DFT results

Hf3Mn2Ag (P4/mmm), (110) surface, 6.6 Å film
functional: PET-OMat-S (machine-learned potential)
γ_surf: 1.83 J/m²

Hf2RhAu3 (P4mm), (110) face, 7.4 Å film
functional: HSE06
remark: doubtful: it includes the strain energy of another functional's geometry
γ_surf: 1.48 J/m²

Nb4AuSiC2 (P-6m2), (11-20) surface, 7.9 Å film
functional: HSE06
remark: doubtful: it includes the strain energy of another functional's geometry
γ_surf: 2.51 J/m²

Sr2Bi2O2Te3 (C2/m), (010) surface, 6.4 Å film
functional: vdW-DF2
remark: doubtful: it includes the strain energy of another functional's geometry
γ_surf: 0.66 J/m²

V2Pt3Pd (Cmmm), (100) face, 7.7 Å film
functional: MACE-MPA-0 (machine-learned potential)
γ_surf: 2.04 J/m²

HgZn4Se2Te3 (R3m), (11-20) face, 6.3 Å film
functional: PBEsol
γ_surf: 0.27 J/m²

Hf4ZrC5 (I4/mmm), (110) face, 4.6 Å film
functional: r2SCAN+SOC
remark: doubtful: it includes the strain energy of another functional's geometry
γ_surf: 1.92 J/m²

NiAuAgIn2 (P3m1), (11-20) face, 6.6 Å film
functional: HSE06
remark: doubtful: it includes the strain energy of another functional's geometry
γ_surf: 0.86 J/m²

Mn2AuN (R-3m), (11-20) surface, 7.2 Å film
functional: PET-OMat-S (machine-learned potential)
γ_surf: 1.43 J/m²

Mg6Rh2Pd (P-3m1), (10-10) surface, 7.8 Å film
functional: LDA
remark: doubtful: it includes the strain energy of another functional's geometry
γ_surf: 1.46 J/m²

Ca2RuH6 (Fm-3m), (111) surface, 16.4 Å film
functional: LDA
remark: doubtful: it includes the strain energy of another functional's geometry
γ_surf: 0.67 J/m²

NaCuBrI (P3m1), (11-20) face, 10.8 Å film
functional: r²SCAN
γ_surf: 0.12 J/m²

CaAg3In (I4mm), (100) surface, 10.3 Å film
functional: PET-OMAD-S (machine-learned potential)
γ_surf: 0.75 J/m²

Zr2Pt2GaBi (I-42d), (110) face, 11.2 Å film
functional: r²SCAN
γ_surf: 1.69 J/m²

Pd3AsSe (C2/m), (001) face, 12.8 Å film
functional: HSEsol
remark: doubtful: it includes the strain energy of another functional's geometry
γ_surf: 0.58 J/m²

YAgCu (I4mm), (110) face, 7.5 Å film
functional: r²SCAN
γ_surf: 1.04 J/m²

SrSeO3 (P21/m), (001) surface, 12.5 Å film
functional: PBEsol
γ_surf: 0.29 J/m²

HfMnAu4 (P4/mmm), (110) face, 9.8 Å film
functional: SevenNet-0 (machine-learned potential)
γ_surf: 0.84 J/m²

Ti4N3 (R-3m), (11-20) face, 7.4 Å film
functional: MACE-MPA-0 (machine-learned potential)
γ_surf: 2.44 J/m²

TaW (Fd-3m), (110) face, 6.8 Å film
functional: r²SCAN
γ_surf: 3.10 J/m²

Zr2CoGe2 (C2/m), (010) face, 3.9 Å film
functional: HSE06
remark: doubtful: it includes the strain energy of another functional's geometry
γ_surf: 2.14 J/m²

Pt6Ni5Al (C2/m), (100) surface, 19.4 Å film
functional: HSE06
remark: doubtful: it includes the strain energy of another functional's geometry
γ_surf: 1.46 J/m²

HfAgGe2 (P4/nmm), (101) face, 7.1 Å film
functional: SevenNet-l3i5 (machine-learned potential)
γ_surf: 1.22 J/m²

Pb6STe5 (P-3m1), (10-10) face, 11.7 Å film
functional: LDA
remark: doubtful: it includes the strain energy of another functional's geometry
γ_surf: 0.57 J/m²